Calculated properties

- monoclinic CuGaI₄ (C2/m, No. 12), ultrathin sheet, 1 monolayer: PBE+D3(BJ) cleavage energy Ecl 0.26 J m-2
- tetragonal CN₂Nb₂V(001) slab (I4/mmm, No. 139), 20.0 Å slab: PBE calculated E_gap 0.00 eV
- rhombohedral CNZr₃ (R3c, No. 161), S replacing N (SN), sublattice concentration 1/6: MACE-MPA-0 (machine-learned potential) ΔE_sub 0.85 eV
- tetragonal AuZr₂(100) slab (I4/mmm, No. 139), 8.3 Å slab: PBE average nearest-neighbor distance 2.941 Å, extent of the slab's atomic coordinates along the surface normal 6.391 Å, smallest interatomic separation 2.897 Å
- hexagonal AlInO₃ (P6₃/mmc, No. 194): B3LYP calculated widest gap in the density of states around EF 4.418 eV, calculated energy gap between occupied and unoccupied states 4.418 eV
- monoclinic Rh₃Te₄(110) slab (C2/m, No. 12), 7.6 Å slab: PBEsol specific surface energy 0.71 J m-2
- tetragonal SrHfO3 (I4/mcm): PBEsol average volume per atom 13.4 Å3/atom
- tetragonal LiO₂Ti(001) slab (I4₁/amd, No. 141), 8.4 Å slab: LDA N(E) within ~0.2 eV of EF 0.257 states/eV per atom
- monoclinic ordered CuIn₀.₂₅Ga₀.₇₅O₂ (P2/m, No. 10): HSE03 calculated widest gap in the density of states around EF 1.907 eV, calculated energy gap between occupied and unoccupied states 1.907 eV
- TiZrCN (R3m), Sn substituting for Zr, 1 in 7: WC N(E) within ~0.4 eV of EF 0.315 states/eV per atom
- triclinic GeN₄O₂Si₂Zr (P1, No. 1): PBE (remark: doubtful: it includes the strain energy of another functional's geometry) ΔE_mix vs. Cm GeSiN₂O and Cm ZrSiN₂O 23.41 meV atom⁻¹
- InGaS2 (R3m), sheet, 1 layer: PBEsol (remark: doubtful) valence band maximum below the vacuum level 6.14 eV
- Cu(311) slab, 17.0 Å slab: LDA specific surface energy 2.10 J m-2 [lab value: Cu (Fm-3m): mean surface energy 1.65 J/m² (solid-vapor)]
- CuGaPCl (R3m), (11-20) surface, 7.7 Å film: RPBE (remark: doubtful: it includes the strain energy of another functional's geometry) specific surface energy 0.27 J m-2
- D022 Al₃Ta: PBEsol lattice parameter a 3.831 Å, c lattice constant 8.503 Å [lab value: a = 3.85 Å (TiAl3 type (DO22))]
- CdTe, neutral Cd-site vacancy (VCd), 32-atom simulation cell: LDA (remark: doubtful: the moment doesn't fit the electron count, so bands are partly filled on this k-mesh) net magnetic moment of the simulation cell (spin only) 0.507 Bohr magnetons, max. atomic spin moment ms 0.028 Bohr magnetons
- rhombohedral O₃Rh₂(0001) slab (R3̄c, No. 167), 9.2 Å slab: PBEsol CBM depth below vacuum 4.58 eV
- tetragonal AgBrCl₅Cs₂In (I4mm, No. 107): MACE-MPA-0 (machine-learned potential) average volume per atom 31.5 Å3/atom
- wurtzite MgO(112̄0) slab (P6₃mc, No. 186), 6.6 Å slab: r2SCAN specific surface energy 1.55 J m-2 [lab value: MgO (Fm-3m): mean surface energy 1 J/m² (298 K, in vacuum)]
- monoclinic ordered Sn₀.₅Ge₀.₅SSe (Pm, No. 6): PBE+D3(BJ) (remark: without LO-TO splitting) highest optical phonon frequency at Γ 329 1/cm
- monoclinic HfS₄Sn (Pc, No. 7): MACE-MPA-0 (machine-learned potential) average volume per atom 20.5 Å3/atom
- hexagonal S₂W (P6₃/mmc, No. 194), ultrathin sheet, 1 monolayer: PBE+D3(BJ) cleavage energy Ecl 0.55 J m-2
- rhombohedral ordered Hf₀.₈Zr₀.₂C (R3̄m, No. 166), W replacing Hf (WHf) (site 1 of 2), W doping level: 25%: LDA N(E) within ~0.4 eV of EF 0.222 states/eV per atom
- ferroelectric LiNbO₃(112̄0) slab, 5.1 Å slab: r2SCAN CBM depth below vacuum 2.59 eV [lab value: LiNbO3 (R3c): electron affinity 1.5 eV]
- fluorite-type CoSi₂(111) slab (Fm3̄m, No. 225), 6.1 Å slab: WC work function φ 5.13 eV [lab value: CoSi2 (Fm-3m): work function 4.4 eV (approximate mid-value of reported values)]
- MgZnO2 (R-3m), under +2.4% of biaxial strain in the (0001) plane ({111} on the underlying cubic axes): PBE0 calculated widest gap in the density of states around EF 4.945 eV, calculated energy gap between occupied and unoccupied states 4.945 eV [lab value: Mg0.5Zn0.5O (alloy): band gap 4.5 eV (film)]
- monoclinic As₃GaIn₂ (Cm, No. 8), neutral As-on-Ga antisite defect (AsGa), biaxial ε∥ = -1% on (001), 30 atoms/cell: PBE0 calculated widest gap in the density of states around EF 1.771 eV, calculated energy gap between occupied and unoccupied states 1.771 eV
- tetragonal ordered YSc₀.₅In₀.₅N₂ (I4/mmm, No. 139), neutral In-site vacancy (VIn), 32-atom simulation cell: PBE average outward movement of the atoms coordinating the defect site 0.137 Å, maximum atomic displacement in the host lattice 0.141 Å
- tetragonal GaTe₂Tl(101) slab (I4/mcm, No. 140), 10.5 Å slab: LAK (remark: doubtful: it includes the strain energy of another functional's geometry) specific surface energy 0.28 J m-2
- kesterite-type Cu₂GeTe₄Zn, Co replacing Cu (CoCu) (site 1 of 2), doped with 25% cobalt and biaxially strained by +0.8% in the (001) plane: LDA (remark: doubtful: the moment doesn't fit the electron count, so bands are partly filled on this k-mesh) net magnetic moment of the simulation cell (spin only) 1.545 Bohr magnetons, max. atomic spin moment ms 1.213 Bohr magnetons
- cubic Fe₃Si(110) slab (Fm3̄m, No. 225), 7.9 Å slab: PBE work function φ 4.78 eV
- trigonal ordered In₀.₅Ga₀.₅As₀.₅Sb₀.₅ (P3m1, No. 156), neutral As-site vacancy (VAs) (next to 1 Ga and 3 In), 32-atom simulation cell: SCAN (remark: doubtful: the moment doesn't fit the electron count, so bands are partly filled on this k-mesh) net magnetic moment of the simulation cell (spin only) 0.556 Bohr magnetons, max. atomic spin moment ms 0.064 Bohr magnetons